First-principles data

* Sr<sub>4</sub>RhAg, (010)-oriented film, about 14 Å thick (on the ordered crystal's own axes): PBEsol lattice constant a 6.815 Å, lattice constant b 8.383 Å, mean distance to the nearest neighbour 3.098 Å, height between the outermost atoms 12.03 Å
* HfTe<sub>4</sub> (P4/mcc): r2SCAN lattice constant a 6.639 Å, lattice constant c 7.347 Å, density 7.064 g/cm³, mean distance to the nearest neighbour 2.920 Å, mean distance from Te to its 3 nearest neighbours 2.959 Å
* Hg<sub>7</sub>BiO<sub>8</sub> (Cm), far pair: r²SCAN+D3(BJ) lattice constant a 13.59 Å, lattice constant b 10.70 Å, lattice constant c 9.510 Å, shortest distance between the two Bi atoms 4.628 Å
* Au<sub>2</sub>AgIn<sub>2</sub>Sn (P-4m2): r2SCAN lattice constant a 4.642 Å, lattice constant c 6.441 Å
* Bi<sub>2</sub>Si<sub>3</sub>O<sub>9</sub> (P6<sub>3</sub>/m), potassium-on-bismuth substitution (K<sub>Bi</sub>), 1 in 4: PBEsol lattice constant a 6.777 Å, lattice constant c 9.882 Å, mean distance from the doped site to its 3 nearest neighbours 2.663 Å, change in volume per atom 2.197 %
* ZrTa4C3 (P63/mmc): r2SCAN lattice constant a 3.137 Å, lattice constant c 25.72 Å
* SrAg<sub>2</sub>SiSSe<sub>3</sub> (P1): HSE06 lattice constant a 6.307 Å, lattice constant b 6.361 Å, lattice constant c 6.380 Å
* PdAl2 (Fm-3m), Co substituting for Pd, 1 in 8: r2SCAN lattice constant a 5.868 Å, mean distance from the doped site to its 8 nearest neighbours 2.424 Å, change in volume per atom -1.744 %